DFT results

Task: estimate the r2SCAN+rVV10 result for AlGaTe₄Zn (I4̄).
Answer: mass-specific isochoric heat capacity at 298 K 0.246 J g⁻¹ K⁻¹

Task: estimate the r²SCAN result for melilite-type O₇Si₂Sr₂Zn.
Answer: dω/dP of the highest-frequency phonon 7.8 cm-1/GPa, γ_i of the highest-frequency mode 0.76, minimum mode Grüneisen parameter for frequencies at or above 50 cm-1 0.29 and volumetric elastic modulus 98 GPa

Q: What does r²SCAN give for B-Nb₂O₅ (at 600 K)?
A: The median mean free path of heat carriers is 11 nm, the thermal-conductivity-weighted median phonon group velocity is 3.2 km/s and the median relaxation time τ of the heat carriers is 3.4 ps.

Task: estimate the r2SCAN+rVV10 result for HgSSn (P2₁/m).
Answer: mean on-site force constant Φ_ii of Hg 24 N/m, mean on-site force constant Φ_ii of Sn 84 N/m and mean on-site force constant Φ_ii of S 80 N/m

Q: What does HSE06 + SOC give for electron carriers in Ba₂O₃Zn (C2/c)?
A: The absolute Seebeck coefficient S(T = 600 K) at doping level N = 1e+18 cm⁻³ is -465 μV/K, the absolute Seebeck coefficient S(T = 600 K) at doping level N = 1e+19 cm⁻³ is -271 μV/K and the absolute Seebeck coefficient S(T = 600 K) at doping level N = 1e+20 cm⁻³ is -106 μV/K.

Q: What does r2SCAN + SOC give for electron carriers in BaPd₂S₄ (P2₁/m) (remark: The undoped crystal's own electrons and holes change the coefficient by 10 μV/K or more up to 10¹⁸ per cm³ at 900 K, and the second set's often at heavier doping and lower temperature too. Those values hang on the gap, and on giving electrons and holes the same relaxation time. r2SCAN usually makes a gap too narrow. HSE06 gives these bands a gap of 1.78 eV)?
A: The peak τ-scaled power factor σS²/τ at room temperature is 4.6 ×10¹⁰ W/(m K² s), the peak τ-scaled power factor σS²/τ at 600 K is 12 ×10¹⁰ W/(m K² s) and the peak τ-scaled power factor σS²/τ at 900 K is 19 ×10¹⁰ W/(m K² s).

Task: estimate the r2SCAN and r2SCAN+rVV10 result for GaAl3Sb4 (P-43m) (remark: signs depend on the cell's orientation).
Answer: r41^el -3.42 pm/V

Task: estimate the r2SCAN+rVV10 result for KHCO₃ (P2₁/c).
Answer: dω/dP of the highest-frequency phonon -43.1 cm-1/GPa, γ_i of the highest-frequency mode -0.39, minimum mode Grüneisen parameter for frequencies at or above 50 cm-1 -0.53 and volumetric elastic modulus 27 GPa

Q: What does HSE06 give for Cu2ScAlO4 (P-3m1)?
A: The high-frequency dielectric constant is 4.63, the real part of the refractive index is 2.15, the refractive index anisotropy (Δn) is 0.205, the sub-bandgap reflectance is 0.133 and the optical polarizability is 11.8 Å³ per formula unit.

Task: estimate the HSE06 + SOC result for AuSn2As3 (Cc).
Answer: electrical conductivity divided by relaxation time (undoped, third-best conducting axis, 300 K) 5.3 ×10¹⁸ per Ω m s, electrical conductivity divided by relaxation time (undoped, third-best conducting axis, 600 K) 8.2 ×10¹⁸ per Ω m s and electrical conductivity divided by relaxation time (undoped, third-best conducting axis, 900 K) 13 ×10¹⁸ per Ω m s

Task: estimate the r²SCAN result for CaTi2SnO6 (Amm2).
Answer: C11 208 GPa, C12 101 GPa, C13 75.7 GPa, C22 226 GPa, C23 56.3 GPa and C33 85.2 GPa

Task: estimate the r2SCAN+U result for corkite (Fe₃H₆O₁₄PPbS).
Answer: energy above the convex hull 0.0 meV atom⁻¹, ρ_calc 4.28 g/cm3 and spin-orbit-corrected formation energy per atom -1.610 eV per atom
In experiments on it, the density is 4.295 g/cm³ (corkite).